Simulation summary

crystal	symmetry	system	functional	Bader charge of O (one atom 1.9 Å from the defect's centre) [e]	Bader charge of O (mean over 2 atoms 2.2 Å from the defect's centre) [e]	Bader charge of Si (one atom 2.8 Å from the defect's centre) [e]	Bader charge of O (one atom 3.0 Å from the defect's centre) [e]	Bader charge of O (one atom 3.1 Å from the defect's centre) [e]	Bader charge of Si (mean over 2 atoms 3.2 Å from the defect's centre) [e]
alpha-quartz silica	P3_221, No. 154	substitutional Ga impurity at the Si site neighboring a substitutional S impurity at the O site, charge state +1	r2SCAN meta-GGA	-1.33	-1.45	3.13	-1.58	-1.62	3.25